At the PBE level, CdPbZn (space group P-6m2) (at p = 8 GPa) shows an electronic density of states near the Fermi level (within about 0.2 eV) of 0.406 states/eV per atom.
According to LDA, ReS3SeV (space group P3m1) (cell parameters taken from MoReS3Se) has a net magnetic moment μ of 0.00 μ_B/atom.